Calculations on C6H12K2MnN8O16 [P-1] with r2SCAN+U+rVV10 yield an electron effective mass of 7.10 m₀.
Calculations on Sr2PbMnBr8 [P2/m] with r2SCAN+U+rVV10 yield an electron effective mass of 1.20 m₀.